Simulation summary

formula & symmetry & case & theory & remark & result \\
\hline
intermetallic Zr₅Zn & P-62m, #189 & - & DFT-HSE06 & - & calculated VBM–CBM gap 0.00 eV \\
Cs₂Sr₂PBi & P4mm, #99 & +3% biaxial strain in the (100) plane & SevenNet-l3i5 (machine-learned potential) & - & elastic strain energy 8.423 meV per atom; ⟨σ∥⟩ (tension positive) 0.902 GPa \\
Hf3TiIn & Imm2 & - & DFT-PBEsol & - & lowest zone-centre optic mode frequency (negative when imaginary) 53.16 cm⁻¹ \\
TiNbRu2 & P4/mmm & +2.4% shear strain between [100] and [001] & DFT-HSE06 & - & calculated VBM–CBM gap 0.00 eV \\
CaZnSSe & Pmm2, #25 & - & DFT-r2SCAN & - & calculated VBM–CBM gap 2.06 eV \\
Ca2Hg2SiGe & P-6m2 & - & DFT-r2SCAN & - & calculated VBM–CBM gap 0.00 eV \\
Cd2Zn4S5Se & R3m & - & DFT-HSE06 & - & lowest zone-centre optic mode frequency (negative when imaginary) 30.76 cm⁻¹ \\
intermetallic CoCu₄In & F-43m, #216 & - & DFT-r2SCAN & not the ground state; doubtful & shear modulus (VRH average) 11.42 GPa; VRH Young's modulus 33.30 GPa; C11 162.1 GPa; C12 117.0 GPa; C44 6.98 GPa; VRH Poisson's ratio 0.458 \\